Simulation summary

According to r2SCAN+rVV10, MgI₂(0001) with an YbSi₂(101̄1) overlayer, coincidence cell 2 (remark: this method failed a lab check: work of separation) has an ideal work of separation of 0.238 J m-2.

At the r2SCAN+rVV10 with HSE06 band edges level, SrO(100) on La₂SiO₅(100) shows a valence band offset Ev(SrO) − Ev(La₂SiO₅) of 1.20 eV and a conduction band offset Ec(SrO) − Ec(La₂SiO₅) of -0.266 eV.